Computed values

Task: estimate the r2SCAN+D3(BJ) result for CuAsSe2 (space group Pna21).
Answer: mh* (harmonic average over directions) 2.769 m₀

Q: What does HSE06 give for Mg5STeSe3 (space group Cm)?
A: The average bond length from Se to its 4 closest atoms is 2.579 angstrom and the average bond length from Te to its 4 closest atoms is 2.755 angstrom.

Q: What does HSE06 give for the (110) surface of Zr4MnRh3 (space group P4/mmm) (6.8 Å film)?
A: The work function φ is 3.86 eV.

Task: estimate the PBEsol+DMFT result for 1T''-vanadium ditelluride.
Answer: maximum dynamically screened moment of a d shell in the paramagnetic state 0.921 μB, largest instantaneous d-electron local moment 2.116 μB and ratio of the quasiparticle effective mass to the band mass 1.657

Task: estimate the mBEEF result for a neutral oxygen interstitial in Sr-Ca compound Sr5Ca2 (space group C2/m) (28-site supercell).
Answer: density of electronic states g(E) within roughly 0.4 eV on either side of the Fermi level 1.050 states/eV per atom

Q: What does r2SCAN+SOC give for the (110) facet of Pt-Pd-Zn compound PtPdZn4 (space group C2/m) (13.4 Å thick)?
A: The work function φ is 4.29 eV.

Q: What does r²SCAN give for the (101) surface of TaNb2Mo3 (space group P4/mmm) (9.1 Å film)?
A: The work function φ is 3.71 eV.

Task: estimate the GGA-PBEsol result for the (11-20) facet of Pt-Cu-Ga compound PtCu4Ga (space group P-3m1) (6.2 Å thick).
Answer: work function φ 4.94 eV

Q: What does r²SCAN give for the scandium bismuth selenide ScBiSe3 (space group P2_1/m)?
A: The formation enthalpy is -1.18 eV per atom.

Task: estimate the PBEsol+SOC result for substitutional cobalt (site 2 of 2) in sulphur (space group P3_2) (sublattice concentration 1/27).
Answer: M_tot per cell 2.996 μB, highest spin moment of any atom 1.968 μB and largest single-atom μ_orb (magnitude) 0.135 μB

Task: estimate the MS1 result for platinum incorporated on the iridium sublattice in V-Ir-Al compound VIrAl2 (space group Fm-3m) (sublattice concentration 1/8).
Answer: density of electronic states g(E) within roughly 0.4 eV on either side of the Fermi level 0.366 states/eV per atom, spin polarization ratio near the Fermi energy 40.02 %, M_tot per cell 22.88 μB and highest spin moment of any atom 2.338 μB

Task: estimate the optPBE-vdW result for a neutral Al vacancy (site 6 of 9) in Ni2Ag2Cu2Al9 (space group P3m1) (45-atom cell, from the pure elements) (remark: doubtful: it includes the strain energy of another functional's geometry).
Answer: ΔEf 1.12 eV